Calculated properties

| crystal | symmetry | case | theory | remark | result |
|---|---|---|---|---|---|
| surface reaction cyclo[C(CH2CH3)(SiI)CHCHCHCH]* → cyclo[C(CH2CH3)(Si)CHCHCHCH]* + I* on a δ-Ni2Si(100) surface terminated by Ni (axes chosen so that b < a < c) | - | - | RPBE//rev-vdW-DF2 | - | Ea from the adsorbed reactant 0.02 eV |
| MoCp(CO)2(NO) adsorbed on Mo(110) | - | - | r2SCAN+rVV10//rev-vdW-DF2 | the same calculation in rev-vdW-DF2 missed its lab check on binding energies; some starts fell apart, so it may be short-lived | Gibbs free energy change on adsorption (harmonic) at 200 °C and 10 Pa -5.18 eV; Gibbs free energy change on adsorption (harmonic) at 300 °C and 10 Pa -4.84 eV; Gibbs free energy change on adsorption (harmonic) at 400 °C and 10 Pa -4.50 eV |
| amorphous In-Ga-Zn oxide (In:Ga:Zn = 2:2:1) | - | O atom (bonded to 2 In, 1 Ga and 1 Zn; 3.00 Å from the defect) at interstitial H (charge +1; as a hydroxyl; nearest metals Ga at 2.3 Å, Zn at 2.6 Å, Ga at 2.9 Å, In at 3.1 Å and Ga at 3.2 Å) | r2SCAN | not checked against measurements; a learned potential made the glass; includes a lasting rearrangement of the glass; without the cell's charged background, about 0.2 eV higher per unit of positive charge; with the core hole its sign may differ | initial-state contribution to the O 1s binding energy shift from the average over O atoms in the defect-free film 0.94 eV; ΔEB(O 1s, initial state) with respect to the same site in the defect-free cell -0.02 eV |
| InGaZnO4 | P2/m | Li on Zn's site next to Zn on Ga's site, with its cations ordered, in its lowest form at each charge | HSE06 | the supercell may bias an open shell's anisotropy; not checked against measurements | thermodynamic transition level ε(0/-1) relative to the valence band maximum at a hydrostatic volumetric strain of -1.5% 0.626 eV; thermodynamic transition level ε(0/-1) relative to the valence band maximum at a hydrostatic volumetric strain of +1.5% 0.772 eV; defect level E(0/-1) − Ev, uniaxially stressed along [100] to -1% strain 0.636 eV; defect level E(0/-1) − Ev, uniaxially stressed along [100] to +1% strain 0.758 eV |
| otherwise hydrogen-terminated Si(110) surface | - | reaction Si3H8(g) → Si3H7* + H* (dissociative adsorption) at two bonded surface atoms (bare Si and bare Si), 1.25 nm² surface cell | transition-state theory on HSE06-D3(BJ)//r2SCAN+rVV10 | r2SCAN+rVV10 missed its lab check on barriers | log_10 k(800 °C) for barrier crossing by the adsorbed reactant (k in s⁻¹) 10.1; log_10 k(1000 °C) for barrier crossing by the adsorbed reactant (k in s⁻¹) 10.4 |
| near-interface Ga dangling bond with three N back-bonds at Si3N4 on both polar faces of Al0.25Ga0.75N | - | 0.6 Å into the Al0.25Ga0.75N from interface 1, the metal face, (0001), of Al0.25Ga0.75N against Si3N4, total charge 0, reaction: Ga-H + HF → Ga-F + H2 | r2SCAN+rVV10 | one path at one site in one model; the bonds that change differ from those named; the start was held apart, and is no minimum; a doubtful saddle; no saddle lies above both ends; not checked against measurements | forward activation energy 0.00 eV |
| free-standing (100) slab of tetragonal (P42/nmc) HfO2 with 8 cation layers | - | indices based on a 3.6 × 3.6 × 5.2 Å unit cell, 1×2 in-plane supercell, no adsorbates | r2SCAN+rVV10 | the same calculation in HSE06 missed its lab check; it may have no barrier to the lower form; only metastable; the k-mesh can miss a band edge | E_vac − E_VBM(bulk) on the side with the higher vacuum level 7.27 eV; E_vac − E_VBM(bulk) on the side with the lower vacuum level 6.80 eV |
| reaction hfac* + O* → CF3C(O)CC(CF3)O* + OH* on Ir(211) | - | hfac: hexafluoroacetylacetonate | rev-vdW-DF2 | this method missed its lab check; a much lower path may exist | barrier height from the separately adsorbed reactants 1.72 eV |
| α-quartz SiO2(0001) with 9.7 OH per nm², all in geminal Si(OH)2 pairs | - | etch step (*O)SiF3 + HCl(g) → *OH + SiClF3(g) (HCl breaking the last Si-O back bond; once the site has reacted with 1 HF), surface unit cell of 1.44 nm² | ωB97M-V//r2SCAN+rVV10 | not checked against measurements | reactant adsorption energy before reaction (negative means binding) -0.20 eV; ΔEr from isolated reactants to desorbed products 0.37 eV; reaction energy before product desorption, relative to the separated reactants -0.07 eV; desorption energy (E_des) of the gas-phase product 0.44 eV |
| bare (0001) face of ruthenium | - | reaction Si(OH)(OtBu)3 → Si(OtBu)3* + OH* (Si(OH)(OtBu)3 = tris(tert-butoxy)(hydroxy)silane), 1.01 nm² surface unit cell | optB88-vdW//r2SCAN+rVV10 | not checked against measurements | energy change from isolated reactants to adsorbed products, surface annealed -1.70 eV |
| vapor-phase SiCl2 insertion into a bond of WOCl4 producing WO(SiCl3)Cl3 | - | - | ωB97X-D3(BJ) | - | Hirshfeld charge at the W center of the product 0.58 e; Hirshfeld charge at the Si center of the product 0.21 e |
| gas-phase protolysis WOCl4 + (CH3)2NNH2 → WO(CH3N(CH3)NH)Cl3 + HCl | - | - | PW6B95-D3(BJ)//ωB97X-D3(BJ) | the same calculation in ωB97M-V missed its lab check on activation energies | enthalpic barrier at 298 K from infinitely separated reactants along the singlet reaction path -28.0 kJ/mol |